formula; theory; remark; relative stability of substitutional Cd (energy above the lowest-energy Cd state there) [eV]; energy difference between the substitutional Cd–vacancy pair on Cu sites and the most stable state of Cd there [eV]; relative stability of the Cd interstitial/interstitialcy (energy above the lowest-energy Cd state there) [eV]
Cd diffusion along the Σ5 (310)[001] symmetric tilt grain boundary in fcc Cu; DFT-PBEsol; the same calculation in r2SCAN missed its lab check; 0.00; 0.44; 0.25